First-principles data

[r2SCAN molecular dynamics] GaAs(110) fully terminated with OH on the top Ga atoms and H on the top As atoms, one per atom, recoil ejection of AsH from the surface, kick along the outward normal to the group AsH as a whole, which has 3 As-Ga bonds to the surface and whose As lies 2.08 Å below the highest atom, 1.35 nm² cell at 0 K (remark: not checked against measurements): recoil energy at the ejection threshold = 8.43 eV, recoil threshold in units of the frozen-atom removal energy = 1.58
[RPBE//rev-vdW-DF2] the reaction Rh(CH2CHCH2)* → Rh(CH2CHCH)* + H* on Rh(100): forward barrier Ea,fwd, referenced to the adsorbed reactant = 0.38 eV